Simulation summary

Formula & Symmetry & measured & Functional & Formation energy [eV per atom] \\
\hline
HgBeS$_2$ & Pna2$_1$ & - & r2SCAN & -0.69 \\
Ba3(BO3)(PO4) & P63mc & - & r2SCAN & -3.06 \\
cubic perovskite lithium barium hydride & - & - & r2SCAN & -0.63 \\
MgCd4Se5 & R3m & - & r2SCAN+rVV10 & -0.87 \\
PtS2 & R-3m & PtS2 (P-3m1): formation enthalpy = -108.8 kJ/mol & r2SCAN+rVV10 & -0.43 \\
ABW-type RbAlSiO$_4$ & - & - & r2SCAN & -3.02 \\
ThNF & R-3m & - & r2SCAN & -3.13 \\
Chevrel-phase Mo$_3$Se$_4$ & - & - & r2SCAN & -0.60 \\